Q: What does r²SCAN give for an extra Mg atom in organosilicate glass (SiCOH) with one methyl group to each Si (total charge +2, sample mean over the set of cells) (remark: the glass is a bond-switching model)?
A: The Bader charge of Mg (at the start of migration) is 1.78 e, the net spin moment (at the start of migration) is 0 μB, the distance from Mg to its nearest atom (at the start of migration) is 2.02 Å and the strain energy of the glass (at the start of migration) is 2.01 eV.

Q: What does one-shot HSE06 on r2SCAN+rVV10 orbitals and geometries give for a free-standing (011) slab of polar orthorhombic (Pca21) ZrO2 with 8 cation layers (polar axis along c, 3 HCl adsorbed on each surface per 38 Å² cell) (remark: not checked against measurements; it may have no barrier to the lower form; some molecules are loosely bound and turn easily; sensitive to the arrangement of H; only metastable; the k-mesh can miss a band edge)?
A: The ionisation energy (polarization's positive face) is 7.61 eV, the ionisation energy (polarization's negative face) is 8.77 eV, the electron affinity (polarization's positive face) is 3.57 eV, the electron affinity (polarization's negative face) is 4.73 eV and the computed band gap (counting any surface states) is 4.04 eV.

Task: estimate the PBEsol result for Mo self-diffusion along the Σ17 (530)[001] symmetric tilt grain boundary in bcc Mo (remark: the same calculation in r2SCAN missed its lab check).
Answer: formation energy of the Mo vacancy 1.44 eV and formation energy of the Mo self-interstitial 1.55 eV

Task: estimate the r2SCAN with HSE06 band edges result for interstitial Na in 4H-SiC in P63mc (in the growth that favours it most, with chemical potentials relative to the elements of 0 eV for Na) (remark: a lower state may be missing; not checked against measurements).
Answer: formation energy with Fermi level at valence band top (charge +1) 3.91 eV and formation energy with Fermi level in mid gap 5.48 eV

Q: What does r²SCAN give for an O atom (bonded to 3 Ga; 3.93 Å from the defect) at an O vacancy (charge 0; the missing O was bonded to 3 Ga; nearest metals Ga at 1.5 Å, Ga at 1.6 Å, Ga at 2.2 Å, Ga at 3.4 Å and Ga at 3.7 Å) in amorphous Ga-Zn-O with Ga:Zn = 5:1 (remark: such values missed their lab check; a learned potential made the glass)?
A: The quadrupole coupling C_Q of ¹⁷O is 4.71 MHz and the field-gradient asymmetry η is 0.29.

Q: What does r²SCAN give for Ga on Ir's site next to a vacancy of Ir in fcc Ir in Fm-3m (in the lowest form on its migration path) (remark: the same calculation in PBEsol missed its lab check)?
A: The relaxation volume is -5.1 Å³.

Q: What does r2SCAN+rVV10 give for HCl adsorbed on Si(100)-(2×1), with one Br on each dimer atom (coverage 0.85 per nm², intact) (remark: not checked against measurements)?
A: The adsorption energy (negative if bound) is -0.20 eV.

Task: estimate the ωB97M-V//ωB97X-D3(BJ) result for gaseous As(SiH3)3 (name: tris(silyl)arsine).
Answer: change in the cation's energy on relaxing from the neutral's geometry -1.14 eV

Q: What does r²SCAN give for hydrogen interstitial (H_i) in amorphous In-Zn oxide with In:Zn = 1:1 (in charge state -1, bonded as H–O(In)2 with O–In distances 2.12, 2.18 Å, next O 1.62 Å from H) (remark: a learned potential made the glass; this method's wavenumbers just missed their lab check)?
A: The harmonic O-H stretch wavenumber is 2888 cm-1, the O-H bond length is 1.007 Å and the Bader charge of H is 0.62 e.

Task: estimate the PBEsol result for the Ni_Si substitutional defect at the Σ11 (113) symmetric [1-10]-tilt grain boundary in fluorite CoSi2 (1 solute atom per 0.94 nm²) (remark: not checked against measurements; the fracture surfaces are metastable).
Answer: Rice-Wang change in the work of separation per solute atom (negative if embrittling) (solute left where the cleavage finds it) 0.92 eV

Task: estimate the r²SCAN result for an O atom (bonded to 4 In; 3.15 Å from the defect) at interstitial H (charge +1; as a hydroxyl; nearest metals Zn at 2.4 Å, Zn at 2.6 Å, Zn at 2.6 Å, In at 2.7 Å and In at 2.8 Å) in amorphous In-Zn oxide (In:Zn = 1:2) (remark: not checked against measurements; a learned potential made the glass; without the cell's charged background, about 0.2 eV higher per unit of positive charge; with the core hole its sign may differ).
Answer: initial-state O 1s binding-energy shift (relative to its element's mean in the defect-free film) -0.34 eV and initial-state O 1s binding-energy shift (relative to the same atom without the defect) 0.11 eV

Q: What does LAK ΔSCF on r2SCAN geometries give for a Zn atom (neighbours O at 1.94, 2.00, 2.01 and 2.11 Å; nearest metal Zn at 2.87 Å) in amorphous indium gallium zinc oxide with an atomic ratio of In:Ga:Zn = 1:3:6 (sample 4, generated by quenching, no defect introduced) (remark: not checked against measurements; a learned potential made the glass)?
A: The core-level Zn 2p binding-energy shift (relative to its element's mean in the defect-free film) is 0.56 eV.

Task: estimate the LAK + Boltzmann transport with a constant mean free path result for AgBi6S9 in #12 (after r2SCAN structural relaxation, unit cell with b < a < c) (remark: the same calculation in r2SCAN missed its lab check; without dispersion, so weakly bound layers or chains may lie too far apart; a component's sign depends on the scattering that is assumed; so anisotropic that a polycrystal's value can lie far from the mean; numerically unsure, as it hardly conducts in one direction).
Answer: ordinary weak-field Hall coefficient at 295 K (negative if electron-like) (averaged over directions) -53.3 ×10⁻¹⁰ m³/C

Q: What does scalar-relativistic r2SCAN give for an isolated pair of neutral Kr and Os atoms (lowest electronic state found, spin-unrestricted)?
A: The net number of unpaired spins (0.35 Å apart) is 2, the net number of unpaired spins (0.4 Å apart) is 0.00, the net number of unpaired spins (0.45 Å apart) is 0.00, the net number of unpaired spins (0.5 Å apart) is 0.00, the net number of unpaired spins (0.6 Å apart) is 0.00 and the net number of unpaired spins (0.7 Å apart) is 0.00.

Q: What does HISS give for interstitial H in amorphous In-Ga oxide (In:Ga = 2:1) (remark: a learned potential made the glass; not checked against measurements)?
A: The standard deviation over samples of the transition level (+1/-1, between each charge's most stable site, counting only the hydride at -1) is 0.13 eV.

Q: What does scalar-relativistic r2SCAN give for a neutral Si atom interacting with a neutral Ti atom in vacuum (lowest potential curve found, separated-atom asymptote set to zero) (remark: not checked against measurements)?
A: The interaction energy (0.15 Å apart) is 10702.2 eV, the interaction energy (0.2 Å apart) is 6123.7 eV, the interaction energy (0.25 Å apart) is 3880.1 eV, the interaction energy (0.3 Å apart) is 2662.0 eV, the interaction energy (0.35 Å apart) is 1827.6 eV and the interaction energy (0.4 Å apart) is 1279.5 eV.

Q: What does scalar-relativistic MP2 give for a neutral Co atom interacting with a neutral Ru atom in vacuum (collision: head-on, energy: CM frame, electronic state: lowest found) (remark: not checked against measurements; less sure, as one determinant describes the pair poorly; far from CCSD(T), as second order isn't enough)?
A: The distance of closest approach (at 1 eV) is 1.465 Å, the distance of closest approach (at 3 eV) is 1.437 Å and the distance of closest approach (at 10 eV) is 1.352 Å.

Task: estimate the HSE06 on r2SCAN geometries result for a Ga atom (with a share of the trapped electrons; neighbours O at 1.86 and 1.87 Å; nearest metal Ga at 2.56 Å; 3.53 Å from the defect) at an O vacancy holding one H (charge -1; as H on metal; the missing O was bonded to 1 Ga and 2 Zn; nearest metals Ga at 1.8 Å, Zn at 2.0 Å, Zn at 2.7 Å, Ga at 3.0 Å and Ga at 3.3 Å) in amorphous InGaZnO4 (cooled at 3 K/ps) (remark: such values missed their lab check; a learned potential made the glass; metals trap two of the electrons, and in HSE06 such forms are almost never as stable as charge +1; includes a lasting rearrangement of the glass).
Answer: quadrupole coupling C_Q of ⁷¹Ga 53.0 MHz and field-gradient asymmetry η 0.45

Q: What does r2SCAN+rVV10 give for the band of the O-H stretch of OH bonded to three Mg (12 modes per cell) on hydroxylated MgO(111), with 13.1 bridging OH per nm² (simulation cell of 0.9 nm²) (remark: such values missed their lab check in r2SCAN+rVV10)?
A: The harmonic wavenumber of the band's lowest mode is 3900 cm-1 and the harmonic wavenumber of the band's highest mode is 3906 cm-1.

Task: estimate the r2SCAN + SOC result for Mg3Cd in P63/mmc (r2SCAN structure).
Answer: ballistic conductance per area (across the (0001) plane) 0.471 ×10¹⁵ S/m², ballistic conductance per area (across the (10-10) plane) 0.515 ×10¹⁵ S/m², ballistic conductance per area (across the (11-20) plane) 0.531 ×10¹⁵ S/m² and ballistic conductance per area (across the (10-11) plane) 0.519 ×10¹⁵ S/m²

Q: What does HSE06 on r2SCAN+rVV10 geometries give for Ga-substituted wurtzite Al0.67Sc0.33N (16.7% cation-site substitution) (film orientation (0001), -1% biaxial strain, single quasi-random Al24Sc16Ga8N48 supercell, lowest unconstrained path located for switching 48 formula units) (remark: not checked against measurements)?
A: The switching barrier is 67.4 meV per formula unit.

Q: What does ωB97M-V//ωB97X-D3(BJ) give for the gas-phase ion-pair formation e⁻ + FeCpH(CO) → FeCp(CO)⁺ + H⁻ + e⁻ (remark: not checked against measurements; a ground state's spin is unsure)?
A: The thermochemical threshold energy at 0 K is 8.47 eV.

Task: estimate the LDA result for (La, Al) co-substituted perovskite CaTiO3 (3 La on Ca sites and 3 Al on Ti sites per 8 formula units) (single SQS, zero stress, space group P1, pseudocubic axes with a ≤ b ≤ c) (remark: not checked against measurements; the perovskite cell's tilts and polarity may come from its cation order).
Answer: mean bond angle at the anions that join octahedra 159.2 degrees and largest deviation of a cell angle from 90° 0.2 degrees

Task: estimate the r2SCAN+rVV10 result for hydroxyl-terminated monoclinic-phase HfO2(001) carrying 7.6 bridging OH groups per nm², after 1.9 OH groups per nm² were each replaced by one Br (cell area 1.05 nm²).
Answer: mean Bader charge (added Br bonded to 1 Hf) -0.68 e and mean Br-Hf bond length (added Br bonded to 1 Hf) 2.627 Å